| Crystal | Case | Functional | Smallest sulfur–oxygen internuclear separation (central atom to ligand) [Å] | Center-to-ligand d_max(S–O) [Å] | O–S–O interatomic angle [degrees] |
|---|---|---|---|---|---|
| gaseous S(OiPr)2⁺ | doublet, cation of: diisopropoxosulfur | ωB97X-D3(BJ) | 1.527 | 1.554 | 105 |